Within HSE06 + SOC, p-type carriers in InLaBa$_{2}$O$_{5}$ (Cmc2$_{1}$, orthorhombic) is found to have a Seebeck coefficient at 900 K (doping 1e+18 per cm³) of 809 μV/K, a Seebeck coefficient at 900 K (doping 1e+19 per cm³) of 611 μV/K, a Seebeck coefficient at 900 K (doping 1e+20 per cm³) of 413 μV/K and a Seebeck coefficient at 900 K (doping 1e+21 per cm³) of 219 μV/K.

Conduction electrons in Mo$_{2}$WSe$_{6}$ (P3m1, trigonal) was studied in r2SCAN + SOC (remark: The undoped crystal's own electrons and holes change the coefficient by 10 μV/K or more up to 10¹⁸ per cm³ at 900 K, and the second set's often at heavier doping and lower temperature too. Those values hang on the gap, and on giving electrons and holes the same relaxation time. r2SCAN usually makes a gap too narrow. HSE06 gives these bands a gap of 1.31 eV), where its Seebeck coefficient at 900 K (doping 1e+18 per cm³) equals -558 μV/K, its Seebeck coefficient at 900 K (doping 1e+19 per cm³) equals -548 μV/K, its Seebeck coefficient at 900 K (doping 1e+20 per cm³) equals -354 μV/K and its Seebeck coefficient at 900 K (doping 1e+21 per cm³) equals -166 μV/K.

Within r2SCAN + SOC, conduction electrons in Zn$_{4}$Si$_{2}$O$_{7}$(OH)$_{2}$·H$_{2}$O (Imm2, orthorhombic) is found to have a Seebeck coefficient at 900 K (doping 1e+18 per cm³) of -527 μV/K, a Seebeck coefficient at 900 K (doping 1e+19 per cm³) of -331 μV/K and a Seebeck coefficient at 900 K (doping 1e+20 per cm³) of -150 μV/K.

Conduction electrons in Bi$_{2}$Sr$_{4}$S (Cmce, orthorhombic) was studied in r2SCAN + SOC (remark: The undoped crystal's own electrons and holes change the coefficient by 10 μV/K or more up to 10¹⁸ per cm³ at 900 K, and the second set's often at heavier doping and lower temperature too. Those values hang on the gap, and on giving electrons and holes the same relaxation time. r2SCAN usually makes a gap too narrow. HSE06 gives these bands a gap of 0.62 eV), where its Seebeck coefficient at 900 K (doping 1e+18 per cm³) equals -376 μV/K, its Seebeck coefficient at 900 K (doping 1e+19 per cm³) equals -249 μV/K and its Seebeck coefficient at 900 K (doping 1e+20 per cm³) equals -138 μV/K.